| crystal | case | method | remark | result |
|---|---|---|---|---|
| reconstructed OH-terminated amorphous SiO₂ surface with 2.8 HCl/nm² added | recoil ejection of Cl from the surface, kick along the outward normal to the Cl atom, which has no covalent bonds to the surface and lies 0.25 Å below the highest atom, 1.45 nm² cell at 0 K, one trajectory after a recoil of 1.915 eV, the departing fragment being the kicked atoms with any ligands that hung on them, less any that have broken away | r²SCAN molecular dynamics | may be off, as the trajectory didn't conserve energy well; a learned potential made the glass | retarding force on the leaving fragment at 16.3 fs 0.81 eV/Å; retarding force on the leaving fragment at 34.3 fs 0.87 eV/Å; retarding force on the leaving fragment at 55.3 fs 1.13 eV/Å; retarding force on the leaving fragment at 88.3 fs -1.22 eV/Å; retarding force on the leaving fragment at 119.8 fs 0.59 eV/Å; retarding force on the leaving fragment at 149.8 fs 0.71 eV/Å |
| fluorinated α-Al₂O₃(0001) (terminal F 5.1 nm⁻², bridging F 5.1 nm⁻²) | recoil ejection of AlF from the surface, kick along the outward normal to the group AlF as a whole with ligands that it shared with its neighbours, which has 5 Al-O and 2 F-Al bonds to the surface and whose Al lies 3.24 Å below the highest atom, 1.37 nm² cell at 0 K, one trajectory after a recoil of 33.07 eV, the departing fragment being the kicked atoms with any ligands that hung on them, less any that have broken away | r²SCAN molecular dynamics | - | retarding force on the leaving fragment at 4.61 fs 7.59 eV/Å; retarding force on the leaving fragment at 9.43 fs 6.83 eV/Å; retarding force on the leaving fragment at 13.72 fs 7.34 eV/Å; retarding force on the leaving fragment at 19.09 fs 5.52 eV/Å; retarding force on the leaving fragment at 24.79 fs 4.50 eV/Å; retarding force on the leaving fragment at 31.21 fs 5.15 eV/Å |
| a-HfO₂, initially bare, with O swapped for 2 Br at 2.5 nm⁻² | recoil ejection of Hf from the surface, kick along the outward normal to the Hf atom, which has 3 Hf-O and 4 Hf-Br bonds to the surface and lies 1.62 Å below the highest atom, 1.19 nm² cell at 0 K, one trajectory after a recoil of 12.24 eV, the departing fragment being the kicked atoms with any ligands that hung on them, less any that have broken away | r²SCAN molecular dynamics | may be off, as the trajectory didn't conserve energy well; a learned potential made the glass | retarding force on the leaving fragment at 15.48 fs 6.59 eV/Å; retarding force on the leaving fragment at 32.93 fs 7.81 eV/Å; retarding force on the leaving fragment at 53.93 fs 5.10 eV/Å; retarding force on the leaving fragment at 86.93 fs 2.72 eV/Å; retarding force on the leaving fragment at 143.93 fs 1.92 eV/Å; retarding force on the leaving fragment at 275.92 fs -1.98 eV/Å |
| a-InGaZnO₄, initially bare, with O swapped for 2 Br at 3.4 nm⁻² | recoil ejection of InBr from the surface, kick along the outward normal to the group InBr as a whole, which has 3 In-O and 2 In-Br bonds to the surface and whose In lies 1.86 Å below the highest atom, 1.16 nm² cell at 0 K, one trajectory after a recoil of 8.879 eV, the departing fragment being the kicked atoms with any ligands that hung on them, less any that have broken away | r²SCAN molecular dynamics | a learned potential made the glass | retarding force on the leaving fragment at 20.04 fs 3.17 eV/Å; retarding force on the leaving fragment at 38.04 fs 3.40 eV/Å; retarding force on the leaving fragment at 59.04 fs 3.09 eV/Å; retarding force on the leaving fragment at 86.04 fs 2.32 eV/Å; retarding force on the leaving fragment at 116.04 fs 1.68 eV/Å; retarding force on the leaving fragment at 152.04 fs 1.06 eV/Å |